formula, space group, system, functional, remark, result
hexagonal TiV2, "P63/mmc, no. 194", -, HSE06, -, density of states within about 0.4 eV of the Fermi level 1.499 states/eV per atom
hexagonal AsAuSr, "P63/mmc, no. 194", "point defect Vac_As⁰, 24-atom supercell", r2SCAN+D4, doubtful, net spin moment of the cell 0.333 μB; largest spin moment on one atom 0.016 μB
monoclinic NbSe6Sn2, "C2/m, no. 12", -, r2SCAN-L, doubtful: it includes the strain energy of another functional's geometry, formation energy -0.53 eV per atom
rhombohedral H4La2Te, "R-3m, no. 166", -, PBEsol, -, formation energy -0.92 eV per atom
orthorhombic HfPV2, "Cmcm, no. 63", -, PET-OMat-S (machine-learned potential), -, bulk modulus 168 GPa
Al2MnWO8, Cmmm, "(010) surface, 9.7 Å film", HSE06, -, ionization potential 8.12 eV
cubic ordered Ba0.5Ca0.5Au, "Fm-3m, no. 225", "(110) face, 10.7 Å thick film", MS0, doubtful: it includes the strain energy of another functional's geometry, surface energy 0.36 J/m²
cubic HfSb, "P213, no. 198", "point defect Nb_Hf, substitution level 1/16", r2SCAN, -, lattice constant a 5.599 Å; mean distance from the doped site to its 13 nearest neighbours 3.184 Å; change in volume per atom -0.621 %
tetragonal Ca2InPd, "P4/mmm, no. 123", -, HSE06, -, density of states within about 0.2 eV of the Fermi level 0.382 states/eV per atom; mean Fermi velocity 8.145 10⁵ m/s
tetragonal B2CV5, "I4/mcm, no. 140", "point defect Va_B⁰, supercell size: 32 atoms, reference: pure elements", r2SCAN, -, formation energy 3.36 eV
trigonal Nb2Se2Te4W, "P3m1, no. 156", "point defect Vac_Nb⁰ (site 2 of 2), supercell size: 36 atoms, reference: pure elements", HSE06, doubtful: it includes the strain energy of another functional's geometry, formation energy 2.61 eV
monoclinic Ag4Au2Mn2Pd3, "C2/m, no. 12", -, PET-OMat-S (machine-learned potential), -, volume 16.5 Å³ per atom
Cd6S2Se3Te, P31m, "(10-10) surface, 6.4 Å film", LDA, -, calculated smallest direct gap 1.712 eV
monoclinic Hf2N6NbSc3, "C2/m, no. 12", -, BEEF-vdW, doubtful: it includes the strain energy of another functional's geometry, formation energy -1.73 eV per atom
VTeSe4, C2/m, -, rVV10, -, lattice constant a 12.15 Å; lattice constant b 3.711 Å; lattice constant c 6.845 Å; density 5.385 g/cm³; mean distance to the nearest neighbour 2.609 Å; β of the conventional cell 99.03 °
rhombohedral AlMg2Zn3, "R-3m, no. 166", -, PBEsol, -, density of states within about 0.4 eV of the Fermi level 0.331 states/eV per atom
orthorhombic C2N3Ti5, "Immm, no. 71", -, BEEF-vdW, -, formation energy -1.37 eV per atom
Pb2CdI6, P-31m, "sheet, 2 layers", HSE12, -, calculated band gap 3.58 eV
LaCoIrGe2, I-4m2, "(100) surface, 4.1 Å film", PBEsol, -, surface energy 1.48 J/m²
hexagonal La5Pb3S, "P63/mcm, no. 193", "point defect Sb_Pb, substitution level 1/12", r2SCAN, -, substitution energy -1.04 eV
rhombohedral AlCMo2, "R3m, no. 160", -, OFR2, doubtful: it includes the strain energy of another functional's geometry, formation energy -0.20 eV per atom
B20 iron monosilicide, -, "point defect Bi_Si, substitution level 1/16", r2SCAN, doubtful: it includes the strain energy of another functional's geometry, substitution energy 4.69 eV
Ta8Pt, Fmmm, "(001) surface, 6.8 Å film", r2SCAN, -, mean distance to the nearest neighbour 2.763 Å; distance between the film's outermost nuclei 4.510 Å; shortest distance between two atoms 2.756 Å
tetragonal CaY8, "I4/mmm, no. 139", "(110) face, 22.6 Å thick film", LDA, -, density of states within about 0.2 eV of the Fermi level 1.859 states/eV per atom
tetragonal AgF6PdRb2, "I4/mmm, no. 139", "point defect Ag_i⁰, 30-atom supercell", v2-sregTM, -, density of states within about 0.4 eV of the Fermi level 0.206 states/eV per atom
PdIn, C2/m, -, HSE06, -, density of states within about 0.4 eV of the Fermi level 0.307 states/eV per atom
MnFeCo2, P4/mmm, "Ni substituting for Fe, 25% Ni", HSE06, -, density of states within about 0.4 eV of the Fermi level 0.260 states/eV per atom; spin polarisation near the Fermi level -20.82 %; net spin moment of the cell 38.43 μB; largest spin moment on one atom 3.748 μB
tetragonal AgPd5Y2, "I4/mmm, no. 139", "point defect Y_Ag⁰, supercell size: 32 atoms, reference: pure elements", PET-OMat-S (machine-learned potential), -, formation energy 0.65 eV
tetragonal OSc2, "I41/amd, no. 141", "(110) face, 10.8 Å thick film", r2SCAN, -, surface energy 1.75 J/m²
orthorhombic Au5Cu3, "Cmmm, no. 65", "point defect Vac_Au⁰ (site 2 of 3), 32-atom supercell", MS-PBEl, -, density of states within about 0.4 eV of the Fermi level 0.301 states/eV per atom
BaSrSnGeN4, I-4, -, AM05, -, mean electron effective mass 0.28 electron masses
monoclinic ordered Hf0.5Zr0.5S1.5Te0.5, "Pm, no. 6", "atomically thin sheet, 2 ML", HSE06+D3, -, calculated band gap 0.54 eV